{"compound": "clean Si(111)-2×2 with adatoms", "system": "band of the antisymmetric Si-H stretch of SiH2 bonded to Cl and Si (one mode per cell) at the reacting site after the step SiH2Cl2(g) → SiH2Cl* + Cl* (at an adatom and the nearest rest atom (bare Si and bare Si)), 1.5 nm² cell", "method": "rev-vdW-DF2", "remark": "the product may have lower forms", "harmonic wavenumber [1/cm]": 2143}